Simulation summary

| Formula | Space group | Method | Energy of mixing from GaSe and GaS in the P63/mmc structure [meV/atom] |
|---|---|---|---|
| ordered GaSe0.75S0.25 | Cm | rev-vdW-DF2 | 5.664 |